| compound | symmetry | case | functional | Bader charge of the Mg atom in charge state -1 [e] |
|---|---|---|---|---|
| ordered Ga₀.₅Al₀.₅Sb | P-4m2 | magnesium at the gallium position (MgGa), ordered alloy | r2SCAN+rVV10 | 1.54 |